HSEsol predicts that Ir5CrTi6 [Cmmm] has an electronic density of states near the Fermi level (within about 0.4 eV) of 0.527 states/eV per atom. DFT (r2SCAN) predicts that Cu2Sn3Pb [Pn-3m] (remark: doubtful) has an electronic density of states near the Fermi level (within about 0.4 eV) of 0.511 states/eV per atom and a mixing enthalpy with respect to Fm-3m CuSn2 and Fm-3m CuPb2 of 14.34 meV per atom. DFT (r2SCAN) gives InPt4Sc3 [R-3m] a lattice parameter a of 4.625 angstrom, a cell parameter along the c axis of 22.91 angstrom, a ρ of 12.09 g/cc, a nearest-neighbor distance averaged over all atoms of 2.767 angstrom and a separation of the closest pair of atoms of 2.704 angstrom. r2SCAN+SOC predicts that Zn6CuZr2 [P-3m1] has an E_f of -0.2 eV/atom. DFT (LDA) gives ZnAgSr2 [P4/mmm] a min. optical phonon freq. at Γ (imag. as negative) of 57.62 cm^-1. DFT (r2SCAN) predicts that an Ag atom occupying an In lattice site (Ag_In) (site 1 of 4) in In5Rh [Pmma] (1 in 20) has an electronic density of states near the Fermi level (within about 0.4 eV) of 0.364 states/eV per atom. PBEsol+SOC gives Ni5Co2Fe [Cmmm] an electronic density of states near the Fermi level (within about 0.4 eV) of 1.213 states/eV per atom, a maximum local spin moment of 2.646 Bohr magnetons and a largest single-atom μ_orb (magnitude) of 0.088 Bohr magnetons. DFT-PBEsol gives Au2Ag3 [C2/m] an E_f of -0.1 eV/atom. DFT (r2SCAN) gives Al3Ni2IrY3 [P-62m] a cell volume per atom of 19 Å³ per atom. PBEsol+DMFT gives AlV2Nb [Fm-3m] a highest long-lived on-site d-electron moment in the paramagnetic (PM) phase of 0.375 Bohr magnetons and a largest equal-time local magnetic moment of any d shell of 1.968 Bohr magnetons. EAM (force field) gives MoW3Ta3 [R3m] a B0 of 250 GPa. DFT (r2SCAN) gives an Ag atom occupying a Pd lattice site (Ag_Pd) in δ-Al3Pd2 [P-3m1] (8.33% Ag) an electronic density of states near the Fermi level (within about 0.4 eV) of 0.221 states/eV per atom.